Crystal  Case  Functional  Remark  Net spin on the atom (in its Voronoi cell) [electrons]
baddeleyite-type hafnium dioxide  S_O–Al_Hf center, charge 0, spin 1/2, on the O site with 3 Hf at a mean 2.08 Å, about C1 symmetry, nucleus: Hf with 6 O at 2.04 to 2.24 Å and 1 S at 2.71 Å, 2.71 Å from the atom with the most spin  PBEsol on HSE06 geometries  this charge is never the stable one  0.059
4H-carborundum  Ti_Si–Cl_C center, 4H polytype, charge +1, spin 1, on the quasi-cubic site of C and the quasi-cubic site of Si, about Cs symmetry, nucleus: C with 4 Si at 1.86 to 1.89 Å, 6.72 Å from the atom with the most spin, mean of 2 alike  r2SCAN on HSE06 geometries  the ground state is unsure  0.017